Computed values

AuBiOSe [Cmme] by DFT-LDA → compression modulus 97 GPa